Calculated properties

- TiSnSe<sub>4</sub>, two-dimensional (2D) nanosheet, biaxial in-plane strain ε = +1.2%: PBEsol work function Φ 5.9 eV